[transition-state theory on rev-vdW-DF2//r2SCAN+rVV10 (no better than guessing on published processes)] bare Mo(110) versus amorphous SiO2 with 4.1 F per nm², initial uptake of MoCl5 after the inhibitor (dimethylamino)trimethylsilane (100 Pa; a layer with a one-molecule gap in each cell wherever it stays), p_precursor = 10 Pa (remark: this method missed its lab check on sticking probabilities; first steps on ideal surfaces, not a film's selectivity; one patch of a glass that a learned potential made; the limits are for a further step that takes 1 s or no time; the slab has a lower form; this approach missed its lab check on selectivity; uptake on Mo(110) may be too high; uptake on fluorinated SiO2 is rough): lower limit of log10 of the uptake rate on Mo(110) over that on fluorinated SiO2 (250 °C) = 11.5, lower limit of log10 of the uptake rate on Mo(110) over that on fluorinated SiO2 (400 °C) = 10.1, lower limit of log10 of the uptake rate on Mo(110) over that on fluorinated SiO2 (550 °C) = 9.1, upper limit of log10 of the uptake rate on Mo(110) over that on fluorinated SiO2 (250 °C) = 15.2, upper limit of log10 of the uptake rate on Mo(110) over that on fluorinated SiO2 (400 °C) = 15.8, upper limit of log10 of the uptake rate on Mo(110) over that on fluorinated SiO2 (550 °C) = 16.2
[r2SCAN] ferroelectric LiNbO3 (R3c), Mo on Li's site (remark: the spin is unsure): local moment on the Mo atom (charge +4, in its PAW sphere) = 0.80 μB, local moment on the Mo atom (charge +3, in its PAW sphere) = 1.57 μB, local moment on the Mo atom (charge +2, in its PAW sphere) = 2.26 μB, local moment on the Mo atom (charge +1, in its PAW sphere) = 1.72 μB